Calculated properties

When neutral B in an interstitial position in Au5Ag (space group Amm2) (36-atom simulation cell) is calculated with DFT (r2SCAN), the density of states within about 0.4 eV of the Fermi level is 0.269 states/eV per atom.

When the Mg2CdZn2Se5 (100) surface (space group Imm2) (film 6.2 angstroms in thickness) is calculated with DFT (LDA) (remark: doubtful: it includes the strain energy of another functional's geometry), the surface energy is 0.59 J/m2.

When a neutral Si vacancy (site 4 of 6) in Ge4Si3 (space group Cm) (42-atom cell, Ge-rich growth conditions) is calculated with r2SCAN+rVV10 (remark: doubtful: a label or description may not fit the structure that was computed), the formation energy is 3.11 eV.

When Sc2Pt4Zn3 (space group C2/m) is calculated with WC, the density of states within about 0.4 eV of the Fermi level is 0.336 states/eV per atom.

When Bi substituting for Ta in Ta2Pt3S2Se8 (space group P-1) (substitution level 1/4) is calculated with HSE06+D3(BJ), the density of states within about 0.4 eV of the Fermi level is 0.099 states/eV per atom.

When MoW2VSe5Te3 (space group Pm) is calculated with r2SCAN-L (remark: doubtful: it includes the strain energy of another functional's geometry), the formation energy is -0.46 eV/atom.

When Ti8ZnSb2 (space group C2/m) is calculated with hybrid DFT (HSE06), the density of states within about 0.4 eV of the Fermi level is 0.718 states/eV per atom.

When neutral B in an interstitial position in Ti3ZnN (space group Pm-3m) (35-atom simulation cell) is calculated with DFT (r2SCAN), the largest shift of a host atom is 0.097 Å.

We ran hybrid DFT (HSE06) on CsRbPdSe2 (space group Imm2) (remark: doubtful: it includes the strain energy of another functional's geometry) and found that its formation energy is -1.03 eV/atom.

We ran r2SCAN+D3(BJ) on a sheet of RaGa2Br6 (space group R3) (2 layers) and found that its cleavage energy is 0.15 J/m2.

We ran hybrid DFT (HSE06) on Na3Ag3Mn3Te5S (space group P31m) (intermediate pair) (remark: not the ground state) and found that its computed widest gap near the Fermi level is 1.079 eV, its computed gap between filled and empty levels is 1.079 eV, its net spin moment of the cell is 30 μB, its largest spin moment on one atom is 4.572 μB and its interaction energy of the pair (negative for attraction) is -0.061 eV.

When Cd substituting for Sc (site 2 of 2) in Sc2TaNbO8 (space group P2) (substitution level 1/4) is calculated with DFT (r2SCAN), the lattice constant a is 4.861 Å, the lattice constant b is 5.750 Å, the lattice constant c is 5.149 Å, the mean distance from the doped site to its 6 nearest neighbours is 2.245 Å and the change in volume per atom is 2.392 %.

When Zr substituting for Sc in ScInN2 (space group Pmc21) (substitution level 1/8) is calculated with r2SCAN+D3(BJ) (remark: doubtful), the substitution energy is 0.89 eV.

When Sr3RuC4 (space group C2/m) is calculated with TM, the density of states within about 0.2 eV of the Fermi level is 0.150 states/eV per atom.

When SrZnGa2Sn (space group Imm2) is calculated with r2SCAN+rVV10, the density of states within about 0.4 eV of the Fermi level is 0.210 states/eV per atom.

When the Ni3Fe (100) surface (space group P4/nmm) (film 4.9 angstroms in thickness) is calculated with hybrid DFT (HSE06), the density of states within about 0.2 eV of the Fermi level is 0.321 states/eV per atom, the spin polarisation near the Fermi level is -26.59 % and the largest spin moment on one atom is 3.201 μB.

We ran r2SCAN+D3(BJ) on Ge2S2SeTe (space group Pm) and found that its density of states within about 0.4 eV of the Fermi level is 0.252 states/eV per atom.

We ran hybrid DFT (HSE06) on neutral antisite Zn on the N sublattice in Sc3ZnN (space group Imma) (pure-element reservoirs, 30-atom supercell) (remark: doubtful: it includes the strain energy of another functional's geometry) and found that its formation energy is 8.80 eV.

We ran hybrid DFT (HSE06) on a neutral Ag self-interstitial in CsRbAgSb (space group P21/m) (pure-element reservoirs, 32-atom supercell) (remark: doubtful: it includes the strain energy of another functional's geometry) and found that its formation energy is 2.16 eV.

We ran DFT (PBEsol) on Na substituting for Ca in CaZnIn5 (space group P4/mmm) (substitution level 1/4) and found that its density of states within about 0.4 eV of the Fermi level is 0.434 states/eV per atom.

When Ag substituting for Y in fergusonite YNbO4 (space group C2/c) (substitution level 1/8) is calculated with BLYP (remark: doubtful: it includes the strain energy of another functional's geometry), the substitution energy is 12.04 eV.

We ran DFT (PBEsol) on SrMgAg (space group Pnma) and found that its formation energy is -0.24 eV/atom.

When a neutral Ag vacancy (site 4 of 7) in Ag14SnGe (space group Amm2) (pure-element reservoirs, 32-atom supercell) is calculated with DFT (PBEsol), the formation energy is 0.88 eV.

When Pb substituting for vanadium in CaV2O6 (space group C2/m) (substitution level 1/6) is calculated with DFT (r2SCAN), the lattice constant a is 10.20 Å, the lattice constant b is 3.692 Å, the lattice constant c is 7.249 Å, the mean distance from the doped site to its 5 nearest neighbours is 2.108 Å and the change in volume per atom is 3.791 %.